Q: What does DFT-r2SCAN give for a (11-20)-oriented surface of CsEuS2 in R-3m (t_film = 4.1 Å)?
A: The net magnetic moment μ is 1.50 μB/atom.

Task: estimate the DFT-HSE06 result for a (110) film of RuIr8 (film thickness ~12 Å, {100}-oriented with respect to the parent cubic axes, Co in place of the outermost Ir).
Answer: net magnetic moment μ 0.99 μB/atom

Q: What does DFT-r2SCAN give for the (110) surface of UTi2O6 in C2/m (10.3 Å film)?
A: The net magnetic moment μ is 0.22 μB/atom.

Task: estimate the DFT-PBEsol result for a (110)-oriented surface of Sc5CoNi4 in P4/mmm (t_film = 4.4 Å).
Answer: net magnetic moment μ 0.00 μB/atom

Q: What does DFT-r2SCAN give for a (100)-oriented surface of Fe2CoPt in I-4m2 (t_film = 7.2 Å)?
A: The net magnetic moment μ is 2.12 μB/atom.

Q: What does DFT-PBEsol give for Mn2FeAs in F-43m?
A: The net magnetic moment μ is 0.75 μB/atom.

Task: estimate the DFT-r2SCAN result for a (010)-oriented surface of Ca2Mn2P2N in C2/m (t_film = 7.4 Å) (remark: doubtful).
Answer: net magnetic moment μ 0.15 μB/atom

Q: What does BEEF-vdW give for a (001)-oriented surface of InMnI3 in C2/m (t_film = 10.6 Å) (remark: not the ground state)?
A: The net magnetic moment μ is 1.00 μB/atom.

Q: What does DFT-r2SCAN give for a (110)-oriented surface of FePd2Au in P4/mmm (t_film = 7.8 Å)?
A: The net magnetic moment μ is 1.00 μB/atom.

Task: estimate the DFT-PBEsol result for a (100)-oriented surface of MgPt2Ni in I4/mmm (t_film = 5.9 Å).
Answer: net magnetic moment μ 0.17 μB/atom

Q: What does r2SCAN+SOC give for a (100)-oriented surface of Pu2Pt2In in P4/mbm (t_film = 3.8 Å) (remark: not the ground state)?
A: The net magnetic moment μ is 2.16 μB/atom.

Q: What does DFT-PBEsol give for a (110)-oriented surface of Ta3Nb4Mn in P4/mmm (t_film = 4.5 Å)?
A: The net magnetic moment μ is 0.13 μB/atom.

Q: What does HISS give for MnBiS2 in C2/m?
A: The net magnetic moment μ is 1.04 μB/atom.

Task: estimate the DFT-PBEsol result for ScNbCo2 in P4/mmm.
Answer: net magnetic moment μ 0.38 μB/atom

Q: What does DFT-PBEsol give for the (110) surface of Mn4CuAl5 in P4/mmm (7.8 Å film)?
A: The net magnetic moment μ is 0.96 μB/atom.

Task: estimate the r2SCAN+rVV10 result for a (100)-oriented surface of Co4Ni3 in Immm (t_film = 4.9 Å).
Answer: net magnetic moment μ 1.45 μB/atom